DFT results

Hf2MoN3 [P-6m2], neutral N interstitial (N_i), 48-atom cell, μi = μi(pure element) by rev-vdW-DF2 (remark: doubtful: it includes the strain energy of another functional's geometry) => formation energy 1.56 eV
KIBr6 [P-1], neutral Br vacancy (next to 1 I), 24-atom cell, from the pure elements by DFT (LDA) (remark: doubtful: it includes the strain energy of another functional's geometry) => formation energy 1.29 eV